Computed values

## hexagonal GaNi3Te2 (P63/mmc, No. 194)
r2SCAN+rVV10 results
formation energy: -0.31 eV/atom